Computed values

AlGaIn2S6 (space group P-6m2, no. 187) was studied in r²SCAN (remark: doubtful: it includes the strain energy of another functional's geometry), where its formation energy equals -0.80 eV per atom. A nanosheet of BiBr6In (+4.8% biaxial strain in its plane) was studied in GGA-PBE, where its calculated band gap equals 2.99 eV.